PET-OMAD-S+D3(BJ) (machine-learned potential) run on ZrSn2SSe5 [Cm] finished: bulk modulus = 43 GPa